Calculated properties

tetragonal ZrAu₂ in I4/mmm | vdW-DF-cx | Zr spin moment 0.00 μ_B
langbeinite-type thallium cadmium sulfate | HSE06 | lattice constant a 10.524 Å; vs experimental value: a = 10.385 Å (langbeinite)